DFT results

EtSH adsorbed on GaN(10-10), with one NH2 on each top Ga and one H on each top N, 1.01 intact molecules per nm²
functional: r²SCAN+rVV10
distortion energy of the surface on adsorption: 0.03 eV
adsorbate contribution to the deformation energy: 0.02 eV
adsorbate-surface interaction energy E$_{int}$ at the adsorbed geometry: -0.57 eV
non-local van der Waals contribution to the adsorption energy: -0.26 eV

SF$_{6}$ on unpassivated, bare Ni(111), 1.20 intact molecules per nm²
functional: r²SCAN+rVV10
remark: at best metastable, as a reacted form is lower in r2SCAN+rVV10
distortion energy of the surface on adsorption: 0.00 eV
adsorbate contribution to the deformation energy: 0.00 eV
adsorbate-surface interaction energy E$_{int}$ at the adsorbed geometry: -0.29 eV
non-local van der Waals contribution to the adsorption energy: -0.23 eV

O2 adsorbed on Pt(111), with a quarter layer of O in fcc hollows (2×2), coverage 0.94 per nm², intact
functional: r²SCAN+rVV10
distortion energy of the surface on adsorption: 0.05 eV
adsorbate contribution to the deformation energy: 0.05 eV
adsorbate-surface interaction energy E$_{int}$ at the adsorbed geometry: -0.49 eV
non-local van der Waals contribution to the adsorption energy: -0.19 eV
adsorption-induced change in zero-point energy: 0.03 eV
highest-frequency harmonic mode of the adsorbate: 1313 cm⁻¹

AlEt3 adsorbed on Si0.5Ge0.5(100)-(2×1), with one Cl on each dimer atom, 0.82 intact molecules per nm²
functional: r²SCAN+rVV10
remark: one random arrangement of the alloy; at best metastable, as a reacted form is lower in r2SCAN+rVV10
distortion energy of the surface on adsorption: 0.03 eV
adsorbate contribution to the deformation energy: 0.07 eV
adsorbate-surface interaction energy E$_{int}$ at the adsorbed geometry: -0.70 eV
non-local van der Waals contribution to the adsorption energy: -0.40 eV

RuCp2 adsorbed on fluorinated MgO(111), with 13.1 bridging F per nm², 1.09 intact molecules per nm²
functional: r²SCAN+rVV10
distortion energy of the surface on adsorption: 0.01 eV
adsorbate contribution to the deformation energy: 0.00 eV
adsorbate-surface interaction energy E$_{int}$ at the adsorbed geometry: -0.39 eV
non-local van der Waals contribution to the adsorption energy: -0.30 eV

CF$_{2}$-adsorbed fluorinated α-Al$_{2}$O$_{3}$(0001) slab with 5.1 terminal and 5.1 bridging F per nm², 0.73 intact molecules per nm²
functional: r²SCAN+rVV10
distortion energy of the surface on adsorption: 0.57 eV
adsorbate contribution to the deformation energy: 0.09 eV
adsorbate-surface interaction energy E$_{int}$ at the adsorbed geometry: -1.77 eV
non-local van der Waals contribution to the adsorption energy: -0.18 eV
adsorption-induced change in zero-point energy: 0.09 eV
highest-frequency harmonic mode of the adsorbate: 1354 cm⁻¹

SiMe3Cl adsorbed on bare β-Si3N4(10-10), 0.76 intact molecules per nm²
functional: r²SCAN+rVV10
remark: at best metastable, as a reacted form is lower in r2SCAN+rVV10
distortion energy of the surface on adsorption: 0.44 eV
adsorbate contribution to the deformation energy: 0.30 eV
adsorbate-surface interaction energy E$_{int}$ at the adsorbed geometry: -2.17 eV
non-local van der Waals contribution to the adsorption energy: -0.35 eV

SiHCl3 adsorbed on bare Cu(100), coverage 0.99 per nm², intact
functional: r²SCAN+rVV10
remark: at best metastable, as a reacted form is lower in r2SCAN+rVV10
distortion energy of the surface on adsorption: 0.01 eV
adsorbate contribution to the deformation energy: 0.01 eV
adsorbate-surface interaction energy E$_{int}$ at the adsorbed geometry: -0.62 eV
non-local van der Waals contribution to the adsorption energy: -0.36 eV
adsorption-induced change in zero-point energy: -0.01 eV
highest-frequency harmonic mode of the adsorbate: 1990 cm⁻¹

Ru(EtCp)2 adsorbed on bare Ta(110), coverage 0.81 per nm², intact
functional: r²SCAN+rVV10
remark: partly dissociated, with a bond stretched by over 18%; at best metastable, as a reacted form is lower in r2SCAN+rVV10
distortion energy of the surface on adsorption: 0.54 eV
adsorbate contribution to the deformation energy: 8.65 eV
adsorbate-surface interaction energy E$_{int}$ at the adsorbed geometry: -13.50 eV

bare m-HfO$_{2}$(001) with adsorbed Si$_{2}$H$_{6}$, 0.95 intact molecules per nm²
functional: r²SCAN+rVV10
remark: the surface is metastable, as it has a lower form; at best metastable, as a reacted form is lower in r2SCAN+rVV10; a bond of the surface opens
distortion energy of the surface on adsorption: 1.37 eV
adsorbate contribution to the deformation energy: 1.86 eV
adsorbate-surface interaction energy E$_{int}$ at the adsorbed geometry: -4.93 eV
non-local van der Waals contribution to the adsorption energy: -0.35 eV

CoCp(CO)2 adsorbed on a free monolayer of h-BN, 0.74 intact molecules per nm²
functional: r²SCAN+rVV10
distortion energy of the surface on adsorption: 0.01 eV
adsorbate contribution to the deformation energy: 0.00 eV
adsorbate-surface interaction energy E$_{int}$ at the adsorbed geometry: -0.53 eV
non-local van der Waals contribution to the adsorption energy: -0.34 eV

MeOH adsorbed on bare diamond(100), with symmetric dimers (2×1), coverage 0.99 per nm², intact
functional: r²SCAN+rVV10
remark: a lower magnetic state wasn't used; at best metastable, as a reacted form is lower in r2SCAN+rVV10
distortion energy of the surface on adsorption: 0.01 eV
adsorbate contribution to the deformation energy: 0.00 eV
adsorbate-surface interaction energy E$_{int}$ at the adsorbed geometry: -0.40 eV
non-local van der Waals contribution to the adsorption energy: -0.20 eV
adsorption-induced change in zero-point energy: 0.03 eV
highest-frequency harmonic mode of the adsorbate: 3777 cm⁻¹

hexafluoroacetylacetone (enol) adsorbed on fluorinated bixbyite Y2O3(111), with 3.1 bridging F per nm², coverage 0.52 per nm², intact
functional: r²SCAN+rVV10
remark: at best metastable, as a reacted form is lower in r2SCAN+rVV10
distortion energy of the surface on adsorption: 1.39 eV
adsorbate contribution to the deformation energy: 2.26 eV
adsorbate-surface interaction energy E$_{int}$ at the adsorbed geometry: -6.29 eV
non-local van der Waals contribution to the adsorption energy: -0.64 eV

HNMe2 adsorbed on fluorinated hexagonal La2O3(0001), with 15.0 F per nm², 0.83 intact molecules per nm²
functional: r²SCAN+rVV10
remark: one of several forms of this termination; the surface is metastable, as it has a lower form
distortion energy of the surface on adsorption: 0.09 eV
adsorbate contribution to the deformation energy: 0.01 eV
adsorbate-surface interaction energy E$_{int}$ at the adsorbed geometry: -1.25 eV
non-local van der Waals contribution to the adsorption energy: -0.23 eV

CH$_{4}$ on unpassivated IrO$_{2}$(110), 0.83 intact molecules per nm²
functional: r²SCAN+rVV10
remark: the thin slab distorts
distortion energy of the surface on adsorption: 0.08 eV
adsorbate contribution to the deformation energy: 0.21 eV
adsorbate-surface interaction energy E$_{int}$ at the adsorbed geometry: -1.12 eV
non-local van der Waals contribution to the adsorption energy: -0.20 eV
adsorption-induced change in zero-point energy: 0.05 eV
highest-frequency harmonic mode of the adsorbate: 3163 cm⁻¹

pyridine adsorbed on GaAs(100)-(2×2), ending in As-S pairs, 0.78 intact molecules per nm²
functional: r²SCAN+rVV10
distortion energy of the surface on adsorption: 0.35 eV
adsorbate contribution to the deformation energy: 0.02 eV
adsorbate-surface interaction energy E$_{int}$ at the adsorbed geometry: -1.23 eV
non-local van der Waals contribution to the adsorption energy: -0.36 eV

W(CO)$_{6}$ on Si(111) whose top Si atoms each carry one Cl, 0.87 intact molecules per nm²
functional: r²SCAN+rVV10
distortion energy of the surface on adsorption: 0.00 eV
adsorbate contribution to the deformation energy: 0.00 eV
adsorbate-surface interaction energy E$_{int}$ at the adsorbed geometry: -0.33 eV
non-local van der Waals contribution to the adsorption energy: -0.27 eV